Simulation summary

r2SCAN+rVV10 run on CuMg2V2O8 [P21/c], (011) surface finished: γ_surf = 1.15 J m-2
r2SCAN run on calcium palladium oxide CaPd3O4 [Pm-3n, No. 223], (1 1 1) slab finished: γ_surf = 1.58 J m-2
r2SCAN run on intermetallic Zr2RhAu3 (1 1 0) surface [P4mm, No. 99] finished: γ_surf = 1.36 J m-2
r2SCAN run on tantalum niobium boride TaNb2B6 [P6/mmm, No. 191], (11-26) slab finished: γ_surf = 1.99 J m-2
r2SCAN run on intermetallic Mn2Ga3 (01-11) surface [P-3m1, No. 164] finished: γ_surf = 1.12 J m-2
r2SCAN+rVV10 run on thallium manganese tin telluride Tl2MnSnTe4 [I-42m, No. 121], (3 2 1) slab finished: γ_surf = 0.40 J m-2
r2SCAN run on K2GeOS2 [P21/c], (010) surface finished: γ_surf = 0.14 J m-2
r2SCAN run on CaNi3Zn2 [P6/mmm], (30-31) surface, no spin finished: γ_surf = 1.50 J m-2
r2SCAN run on sodium lead sulfide NaPb2S3 [Immm, No. 71], (0 1 0) slab finished: γ_surf = 0.31 J m-2
r2SCAN+rVV10 run on Sc5SiTe5 (0 1 0) surface [C2/m, No. 12] finished: γ_surf = 0.54 J m-2
r2SCAN run on K2GeSe3 (2 1 1) surface [P-1, No. 2] finished: γ_surf = 0.15 J m-2
r2SCAN run on iron gallium boride Fe6Ga2B [Fm-3m, No. 225], (1 1 1) slab finished: γ_surf = 1.80 J m-2
r2SCAN run on sodium lanthanum oxide Na3LaO3 [P-31m, No. 162], (0001) slab finished: γ_surf = 0.22 J m-2
r2SCAN run on ordered PbSe0.25S0.75 (01-15) surface [R-3m, No. 166] (remark: perhaps lowered by a distortion) finished: γ_surf = 0.27 J m-2
r2SCAN+U run on Ni7O8 [Fm-3m], (311) surface (remark: may be polar) finished: γ_surf = 1.84 J m-2
r2SCAN run on Rb2Li2SiO4 [P-1], (101) surface finished: γ_surf = 0.40 J m-2
r2SCAN run on titanium tin antimonide TiSnSb [Fddd, No. 70], (0 1 1) slab finished: γ_surf = 0.89 J m-2
r2SCAN run on double perovskite Rb2NaInF6 (2 1 0) surface finished: γ_surf = 0.50 J m-2
r2SCAN run on nickel palladium phosphide Ni2PdP [Cmcm, No. 63], (1 1 2) slab, spin polarization neglected finished: γ_surf = 1.60 J m-2
r2SCAN run on intermetallic ErMg3Ni8 (10-11) surface [R3m, No. 160], spin polarization neglected finished: γ_surf = 1.84 J m-2
r2SCAN run on intermetallic Mn3Co4Al (1 0 5) surface [I4/mmm, No. 139] finished: γ_surf = 2.53 J m-2
r2SCAN run on Co2B [I4/mcm], (101) surface finished: γ_surf = 2.79 J m-2
r2SCAN run on hafnium niobium carbide HfNb2C2 [C2/c, No. 15], (1 0 -1) slab finished: γ_surf = 1.99 J m-2
r2SCAN run on Ca2Ru2O7 [Fd-3m], (211) surface (remark: may be polar) finished: γ_surf = 1.48 J m-2